Simulation summary

| Formula | Symmetry | Method | Result |
|---|---|---|---|
| SnOH$_{2}$Cl$_{2}$ | P2$_{1}$2$_{1}$2$_{1}$ | a learned potential, harmonic, on a structure that the potential relaxed and DFT didn't | lowest optical phonon at Γ (negative if imaginary) by a learned potential 32 cm⁻¹; highest phonon at Γ without the LO shift by a learned potential 3737 cm⁻¹; lowest phonon among the waves that double the cell (negative if imaginary) by a learned potential 20 cm⁻¹; most imaginary phonon (negative, or 0 if there is none) by a learned potential 0 cm⁻¹; top of the phonon spectrum by a learned potential 3739 cm⁻¹; mean phonon frequency by a learned potential 677 cm⁻¹ |
| Dy4Pd5Bi4 | P-43m | a learned potential, quasi-harmonic to first order, on a structure that the potential relaxed and DFT didn't | thermal expansion along c at 300 K by a learned potential 13.8 10⁻⁶/K |
| BaAlSi | P$\bar{6}$m2 | DFT (PBEsol) | logarithmic mean energy of the phonons that couple 12.2 meV; London penetration depth without defects 75 nm; coherence length without defects 106 nm; spread of the superconducting gap over the Fermi surface 26 %; product of λ and the phonons' mean square energy 185 meV² |
| CaAu5 | F-43m | r2SCAN, from the optical spectrum | plasma energy of the free electrons 4.53 eV |